At the PET-OMat-S (machine-learned potential) level, FeIrCu2 [P4mm] (remark: not the ground state) shows a lowest zone-centre optic mode frequency (negative when imaginary) of 117.7 1/cm.
At the r²SCAN level, Ca2Mn4PbGe3 [Amm2] (remark: doubtful) shows a lowest zone-centre optic mode frequency (negative when imaginary) of 60.77 1/cm.
At the r²SCAN level, PtRh3 [Pm-3m] shows a lowest zone-centre optic mode frequency (negative when imaginary) of 158.3 1/cm, a total EPC strength λ of 0.437 and an average distance an electron travels between collisions at 300 K of 6.258 nm.
At the r²SCAN+D3(BJ) level, Na2YSbO4 [P2/m] shows a lowest zone-centre optic mode frequency (negative when imaginary) of -203.8 1/cm, an average electronic part of the relative permittivity of 4.467 and an orientationally averaged refractive index in the long-wavelength limit of 2.114.
According to HSE06+D3(BJ), 4Hb-tantalum disulfide [P6_3/mmc] ((0001) plane strained biaxially by +1%, remaining dimensions unchanged) has a lowest zone-centre optic mode frequency (negative when imaginary) of 25.28 1/cm.
According to r²SCAN, FeRh4Ge3 [P4/mmm] has a lowest zone-centre optic mode frequency (negative when imaginary) of 42.71 1/cm.
According to r²SCAN, MoS3 [Imma] (+2% biaxial strain in the (001) plane) has a lowest zone-centre optic mode frequency (negative when imaginary) of -138.7 1/cm.
At the PET-OMAD-S (machine-learned potential) level, ordered W0.5Mo2.5Nb [I4/mmm] shows a lowest zone-centre optic mode frequency (negative when imaginary) of 145.4 1/cm.
At the GGA-PBEsol level, α-cobalt [P6_3/mmc] (uniaxial strain ε = -2% along [1-100]) shows a lowest zone-centre optic mode frequency (negative when imaginary) of 162.0 1/cm.
At the PET-OMat-S (machine-learned potential) level, Hg3SSe2 [P3m1] (under 4 GPa) shows a lowest zone-centre optic mode frequency (negative when imaginary) of 15.09 1/cm.
According to r²SCAN+D3(BJ), Sr2TeI2 [P-3m1] ((0001) in-plane biaxial strain of +1%) has a lowest zone-centre optic mode frequency (negative when imaginary) of 44.96 1/cm.
At the GGA-PBEsol level, ordered Mg0.4Cd0.6Te [I-4m2] shows a lowest zone-centre optic mode frequency (negative when imaginary) of 28.14 1/cm.
According to rVV10, HfSn2Se6 [R-3] (uniaxial strain ε = +1.2% along [11-20]) has a lowest zone-centre optic mode frequency (negative when imaginary) of 19.01 1/cm.
According to HSE, Mg2In [Immm] has a lowest zone-centre optic mode frequency (negative when imaginary) of 97.67 1/cm.
According to GGA-PBEsol, In2GaN3 [I-4m2] has a lowest zone-centre optic mode frequency (negative when imaginary) of 101.7 1/cm, an isotropic average of the lattice thermal conductivity tensor at 300 K of 72.11 W/m-K, a phonon thermal conductivity perpendicular to the c-axis at 300 K of 80.26 W/m-K, a κph ∥ c at 300 K of 55.82 W/m-K and an orientation-averaged phonon thermal conductivity at 300 K for isotopically pure material of 74.46 W/m-K.
At the r²SCAN+rVV10 level, r-boron nitride [R3m] ((0001) in-plane biaxial strain of +1%) shows a lowest zone-centre optic mode frequency (negative when imaginary) of 765.3 1/cm.